{"formula": "2H-tungsten disulphide", "case": "C substitutional on S, 2H polytype, lattice parameters from experiment, C3v defect in the -1 charge state", "xc": "RPBE", "mean distance from C to 3 W neighbours (for the defect's C) [Å]": 2.051}